fluorinated wurtzite ZnO(10-10) with 11.9 F/nm², reaction Zn* + F* + Hdmae(g) → Zn(dmae)* + HF(g) (dmae = 2-dimethylaminoethoxide) at a top Zn atom (originally bonded to 4 F and 1 O), 1.34 nm² slab cell / RPBE//r²SCAN+rVV10 (remark: not checked against measurements; the surface is metastable, as it has a lower form) / reaction energy of the ligand's uptake -0.42 eV
amorphous SiO2 with 4.1 OH per 100 Å² of surface, reaction O-H* + RuO4 → O-RuO3(OH)* at a full inhibitor layer of (dimethylamino)trimethylsilane (bound by SiMe3(NMe2) + H* → SiC3H9* + C2H7N; 2.8 per nm²), less one molecule per cell,, in-plane cell area 1.45 nm² / optB88-vdW//r²SCAN+rVV10 (remark: not checked against measurements; one patch of a glass that a learned potential made; the slab has a lower form) / transition-state energy (relative to the separated reactants) 0.95 eV / activation barrier (from the adsorbed state) 1.51 eV / shift of the transition-state energy by the inhibitor (inhibited less uninhibited surface, each at its best site) 0.41 eV / reaction energy (from the separated reactants to the adsorbed products) 0.60 eV
HfO2 in the polar orthorhombic phase (space group Pca2_1, No. 29) with uncompensated V_O on 3.12% of O sites, Hf32O62 cell, film with (111) orientation at -2% equibiaxial strain / r2SCAN meta-GGA (remark: not checked against measurements) / lattice constant a 5.194 Å / lattice constant b 4.989 Å / lattice constant c 5.008 Å
2H-AlN, W_Al defect / DD-RSH-CAM / distance from the W atom to its nearest neighbour, N (charge +3) 1.86 Å / displacement of the W atom from the lattice site (charge +3) 0.04 Å / distance from the W atom to its nearest neighbour, N (charge +2) 1.89 Å / displacement of the W atom from the lattice site (charge +2) 0.11 Å / distance from the W atom to its nearest neighbour, N (charge +1) 1.97 Å / displacement of the W atom from the lattice site (charge +1) 0.18 Å